LAK on r2SCAN geometries gives an O atom (bonded to 1 In, 2 Ga and 1 Zn; to 1 In, 1 Ga and 1 Zn without the defect; 2.57 Å from the defect) at interstitial H (charge -1; as H on metal; nearest metals Ga at 1.8 Å, In at 1.9 Å, Ga at 2.2 Å, Ga at 3.2 Å and Ga at 3.3 Å) in a-InGaZnO (In:Ga:Zn = 1:4:1) (remark: such values missed their lab check; a learned potential made the glass; usually not the lowest form at this charge; includes a lasting rearrangement of the glass) a ¹⁷O quadrupolar coupling constant C_Q of -2.87 MHz.

HSE06 on r2SCAN geometries gives an O atom (bonded to 1 In, 1 Ga and 1 Zn; 3.74 Å from the defect) at interstitial H (charge +1; as a hydroxyl; nearest metals Zn at 2.3 Å, Zn at 2.4 Å, Ga at 2.4 Å, Ga at 2.5 Å and In at 3.0 Å) in a-InGaZnO (In:Ga:Zn = 2:3:1) (remark: such values missed their lab check; a learned potential made the glass) a ¹⁷O quadrupolar coupling constant C_Q of 5.57 MHz.

LAK on r2SCAN geometries gives an O atom (bonded to 3 In and 1 Zn; 3.31 Å from the defect) at an O vacancy with one H 3.4 Å away (charge -1; as H on metal; the missing O was bonded to 3 In and 1 Zn; the metals nearest to the vacant site are Zn at 1.6 Å, In at 1.9 Å, In at 1.9 Å, In at 2.8 Å and In at 3.4 Å) in amorphous indium-zinc oxide (1:1 In:Zn) (remark: such values missed their lab check; a learned potential made the glass; it may ionize in a larger cell; metals trap two of the electrons, and in HSE06 such forms are almost never as stable as charge +1; the sign means little, as η is near 1) a ¹⁷O quadrupolar coupling constant C_Q of 2.10 MHz.

LAK on r2SCAN geometries predicts that an O atom (bonded to 3 Ga at 1.86 to 1.97 Å) in amorphous In-Ga oxide (In:Ga = 1:2) (defect-free, quenched sample 8) (remark: such values missed their lab check; a learned potential made the glass) has a ¹⁷O quadrupolar coupling constant C_Q of 5.32 MHz.

r2SCAN with semicore states gives an O atom (bonded to 2 Ga and 1 Zn at 1.83 to 1.94 Å) in amorphous gallium-zinc oxide (5:1 Ga:Zn) (quenched structure 3, no defects) (remark: such values missed their lab check; a learned potential made the glass) a ¹⁷O quadrupolar coupling constant C_Q of 5.65 MHz.

r2SCAN with semicore states gives an O atom (bonded to 2 In and 2 Zn at 1.98 to 2.15 Å) in a-InGaZnO (In:Ga:Zn = 3:2:1) (quenched structure 5, no defects) (remark: such values missed their lab check; a learned potential made the glass) a ¹⁷O quadrupolar coupling constant C_Q of -1.81 MHz.

DFT (r2SCAN) predicts that an O atom (bonded to 3 In; 2.94 Å from the defect) at interstitial H (charge -1; as H on metal; nearest metals Zn at 1.6 Å, In at 1.9 Å, In at 3.0 Å, In at 3.4 Å and In at 3.5 Å) in amorphous In-Ga-Zn oxide (In:Ga:Zn = 3:1:1) (remark: such values missed their lab check; a learned potential made the glass; usually not the lowest form at this charge) has a ¹⁷O quadrupolar coupling constant C_Q of 5.67 MHz and an asymmetry parameter η of the electric field gradient tensor of 0.36.

HSE06 on r2SCAN geometries predicts that an O atom (bonded to 1 In, 1 Ga and 2 Zn; 3.91 Å from the defect) at interstitial H (charge -1; as H on metal; nearest metals Zn at 1.8 Å, In at 2.0 Å, Zn at 2.6 Å, Ga at 2.8 Å and Ga at 2.9 Å) in a-InGaZnO (In:Ga:Zn = 1:3:2) (remark: such values missed their lab check; a learned potential made the glass; usually not the lowest form at this charge) has a ¹⁷O quadrupolar coupling constant C_Q of -3.24 MHz.

DFT (r2SCAN) predicts that an O atom (neighbours Ga at 1.76 Å (which has 4 O), Ga at 1.90 Å (4 O), Ga at 2.05 Å (6 O); 3.6 Å from the defect) at an O vacancy with one H 2.3 Å away (charge -1; as H on metal; the missing O was bonded to 3 Ga; the metals nearest to the vacant site are Ga at 1.0 Å, Ga at 1.7 Å, Ga at 3.0 Å, Ga at 3.5 Å and Ga at 3.6 Å) in Ga2O3 in the amorphous state (remark: such values missed their lab check; a learned potential made the glass; metals trap two of the electrons; includes a lasting rearrangement of the glass) has a ¹⁷O quadrupolar coupling constant C_Q of 5.69 MHz and an asymmetry parameter η of the electric field gradient tensor of 0.64.

LAK on r2SCAN geometries gives an O atom (bonded to 4 Zn; 3.85 Å from the defect) at interstitial H (charge +1; as a hydroxyl; nearest metals Zn at 2.3 Å, In at 2.5 Å, In at 2.5 Å, In at 2.7 Å and In at 2.8 Å) in amorphous In-Zn oxide (In:Zn = 1:3) (remark: such values missed their lab check; a learned potential made the glass) a ¹⁷O quadrupolar coupling constant C_Q of 1.44 MHz.

LAK on r2SCAN geometries gives an O atom (bonded to 4 In at 2.10 to 2.35 Å) in In2O3 in the amorphous state (quenched structure 7, no defects) (remark: such values missed their lab check; a learned potential made the glass) a ¹⁷O quadrupolar coupling constant C_Q of 1.87 MHz.

DFT (r2SCAN) predicts that an O atom (bonded to 3 Ga; 2.75 Å from the defect) at an O vacancy (charge 0; the missing O was bonded to 3 Ga; nearest metals Ga at 1.5 Å, Ga at 1.8 Å, Ga at 2.4 Å, Ga at 2.9 Å and In at 3.6 Å) in amorphous indium-gallium oxide (1:5 In:Ga) (remark: such values missed their lab check; a learned potential made the glass) has a ¹⁷O quadrupolar coupling constant C_Q of 5.14 MHz and an asymmetry parameter η of the electric field gradient tensor of 0.54.

DFT (r2SCAN) predicts that an O atom (bonded to 1 In and 3 Zn; 3.92 Å from the defect) at interstitial H (charge -1; as a hydroxyl; nearest metals Zn at 2.6 Å, In at 2.6 Å, Ga at 2.6 Å, Zn at 2.6 Å and Ga at 2.7 Å) in a-InGaZnO (In:Ga:Zn = 5:1:3) (remark: such values missed their lab check; a learned potential made the glass; it may ionize in a larger cell; metals trap two of the electrons, and in HSE06 such forms are almost never as stable as charge +1; includes a lasting rearrangement of the glass) has a ¹⁷O quadrupolar coupling constant C_Q of 3.10 MHz and an asymmetry parameter η of the electric field gradient tensor of 0.34.

HSE06 on r2SCAN geometries predicts that an O atom (bonded to 1 In, 1 Ga and 1 Zn; to 2 In, 1 Ga and 1 Zn without the defect; 3.01 Å from the defect) at an O vacancy (charge +2; the missing O was bonded to 3 In; nearest metals In at 2.5 Å, In at 2.6 Å, In at 3.0 Å, Zn at 3.2 Å and Zn at 3.4 Å) in a-InGaZnO (In:Ga:Zn = 3:1:2) (remark: such values missed their lab check; a learned potential made the glass) has a ¹⁷O quadrupolar coupling constant C_Q of 4.57 MHz.

LAK on r2SCAN geometries predicts that an O atom (bonded to 2 Ga and 2 Zn; to 2 Ga and 1 Zn without the defect; 3.35 Å from the defect) at interstitial H (charge -1; as a hydroxyl; nearest metals Zn at 2.3 Å, Zn at 2.5 Å, Zn at 2.5 Å, Zn at 2.6 Å and Ga at 2.9 Å) in a-InGaZnO (In:Ga:Zn = 1:1:4) (remark: such values missed their lab check; a learned potential made the glass; it may ionize in a larger cell; metals trap two of the electrons, and in HSE06 such forms are almost never as stable as charge +1; includes a lasting rearrangement of the glass) has a ¹⁷O quadrupolar coupling constant C_Q of 4.30 MHz.

LAK on r2SCAN geometries predicts that an O atom (bonded to 2 Ga and 1 Zn at 1.86 to 1.93 Å) in amorphous InGaZnO4 cooled from the melt at 3 K/ps (quenched structure 6, no defects) (remark: such values missed their lab check; a learned potential made the glass) has a ¹⁷O quadrupolar coupling constant C_Q of 4.90 MHz.